{"compound": "[MoO₃(C₂H₄NO₂)]− in water", "system": "distorted trigonal bipyramidal, singlet, ligand bound by 1 O on N and 1 carbonyl O, protonated at amide N; ligand, in any protonation state: acetohydroxamate", "method": "ωB97M-V/SMD//B3LYP-D4 with no outer waters", "Wiberg bond order from Mo to the ligand's O on N": 0.48, "Wiberg bond order from Mo to the ligand's carbonyl O": 0.26, "minimum Mo=O Wiberg bond order": 1.49, "highest Mo–oxo Wiberg bond order": 1.51}